Compound & System & Functional & Remark & Result \\
\hline
gas-phase protolysis SiH(N(CH3)2)3 + HBr → SiBr(N(CH3)2)3 + H2 & - & r²SCAN-D4//ωB97X-D3(BJ) & - & enthalpy change from reactants to products at 298 K -106.8 kJ mol⁻¹ \\
gas-phase ligand-exchange reaction ScHBr2 + SiH4 → ScH2Br + SiH3Br & - & PBE0-D3(BJ)//ωB97X-D3(BJ) & not checked against measurements & enthalpy change from reactants to products at 298 K 145.2 kJ mol⁻¹ \\
the gas-phase abstraction Rh(EtCp)(cod) + CH3 → Rh(cyclo[C(CH2CH2)CHCHCHCH])(cod) + CH4 & cod: 1,5-cyclooctadiene & PBE0-D3(BJ)//ωB97X-D3(BJ) & the same calculation in ωB97M-V missed its lab check on transition metals' reaction enthalpies & enthalpy change from reactants to products at 298 K -17.4 kJ mol⁻¹ \\
the gas-phase ligand exchange Ta(CH3)Cl4 + Al(CH3)3 → Ta(CH3)2Cl3 + Al(CH3)2Cl & - & PW6B95-D3(BJ)//ωB97X-D3(BJ) & not checked against measurements & enthalpy change from reactants to products at 298 K -31.5 kJ mol⁻¹ \\
gas-phase conversion of Ta(CH3O)2Br3 to Ta(CH3O)3Br2 via protonolysis by CH3OH with release of HBr & - & PBE0-D3(BJ)//ωB97X-D3(BJ) & the same calculation in ωB97M-V missed its lab check on transition metals' reaction enthalpies & enthalpy change from reactants to products at 298 K -3.5 kJ mol⁻¹ \\
the gas-phase protolysis Ti(CH3)2Cp2 + HCl → Ti(CH3)2CpCl + CpH & - & ωB97M-V//ωB97X-D3(BJ) & this method missed its lab check on transition metals' reaction enthalpies & enthalpy change from reactants to products at 298 K -22.1 kJ mol⁻¹; ΔGr at 1 bar and 100 °C -45.4 kJ mol⁻¹; ΔGr at 1 bar and 200 °C -51.6 kJ mol⁻¹; ΔGr at 1 bar and 300 °C -57.6 kJ mol⁻¹; ΔGr at 1 bar and 400 °C -63.5 kJ mol⁻¹ \\
gas-phase conversion of Ta(CH3)2Cl2F to Ta(CH3)Cl2F2 via protonolysis by HF with release of CH4 & - & PW6B95-D3(BJ)//ωB97X-D3(BJ) & the same calculation in ωB97M-V missed its lab check on transition metals' reaction enthalpies & enthalpy change from reactants to products at 298 K -179.3 kJ mol⁻¹ \\
gas-phase conversion of SiH2F2 to SiH3F via protonolysis by H2 with release of HF & - & r²SCAN-D4//ωB97X-D3(BJ) & - & enthalpy change from reactants to products at 298 K 147.1 kJ mol⁻¹ \\
the gas-phase protolysis Rh(CH2CHCH2)(CO)2 + CH3C(O)OH → Rh(CH3C(O)O)(CO)2 + CH3CHCH2 & - & CCSD(T)//ωB97X-D3(BJ) & the same calculation in ωB97M-V missed its lab check on transition metals' reaction enthalpies & enthalpy change from reactants to products at 298 K -9.5 kJ mol⁻¹ \\
gas-phase conversion of AlF3 to AlBrF2 via protonolysis by HBr with release of HF & - & ωB97M-V//ωB97X-D3(BJ) & - & enthalpy change from reactants to products at 298 K 25.8 kJ mol⁻¹; ΔGr at 1 bar and 100 °C 22.8 kJ mol⁻¹; ΔGr at 1 bar and 200 °C 22.0 kJ mol⁻¹; ΔGr at 1 bar and 300 °C 21.1 kJ mol⁻¹; ΔGr at 1 bar and 400 °C 20.2 kJ mol⁻¹ \\
the gas-phase protolysis SiCl(OH)3 + H2O → Si(OH)4 + HCl & - & ωB97M-V//ωB97X-D3(BJ) & - & enthalpy change from reactants to products at 298 K -15.8 kJ mol⁻¹; ΔGr at 1 bar and 100 °C -10.1 kJ mol⁻¹; ΔGr at 1 bar and 200 °C -8.9 kJ mol⁻¹; ΔGr at 1 bar and 300 °C -7.7 kJ mol⁻¹; ΔGr at 1 bar and 400 °C -6.7 kJ mol⁻¹ \\
gas-phase conversion of Ga(CH3)F2 to GaF3 via protonolysis by HF with release of CH4 & - & PBE0-D3(BJ)//ωB97X-D3(BJ) & - & enthalpy change from reactants to products at 298 K -49.9 kJ mol⁻¹ \\